Computed values

- PtRh2Ni6La3 (R-3m): r2SCAN resistivity times mean free path along worst axis 24.3 ×10⁻¹⁶ Ω m², spin polarisation of current 8 %
- MnCo2GaC (P4/mmm): r2SCAN resistivity times mean free path along worst axis 39.3 ×10⁻¹⁶ Ω m²
- MnCoSr2O6 (I4/mmm): r2SCAN+U resistivity times mean free path along worst axis 21.0 ×10⁻¹⁶ Ω m², spin polarisation of current 43 %
- Al6ZnAg (Amm2): r2SCAN resistivity times mean free path along worst axis 8.29 ×10⁻¹⁶ Ω m²
- Zn3PdCa2 (R-3m): r2SCAN resistivity times mean free path along worst axis 11.8 ×10⁻¹⁶ Ω m²
- In2Ru3Y12 (I4/mmm): r2SCAN resistivity times mean free path along worst axis 36.4 ×10⁻¹⁶ Ω m², spin polarisation of current -28 %
- Zn2Sr (P6/mmm): r2SCAN resistivity times mean free path along worst axis 12.0 ×10⁻¹⁶ Ω m²
- Y3Ir4Sn4 (Immm): r2SCAN resistivity times mean free path along worst axis 47.1 ×10⁻¹⁶ Ω m²
- Sn8Mg3Sr3 (Immm): r2SCAN resistivity times mean free path along worst axis 27.9 ×10⁻¹⁶ Ω m²
- SnTi4Sb2 (I-42d): r2SCAN resistivity times mean free path along worst axis 47.1 ×10⁻¹⁶ Ω m²
- Ti3CS (Cmcm): r2SCAN resistivity times mean free path along worst axis 29.1 ×10⁻¹⁶ Ω m²
- AuRhLa3 (Cmcm): r2SCAN resistivity times mean free path along worst axis 24.1 ×10⁻¹⁶ Ω m²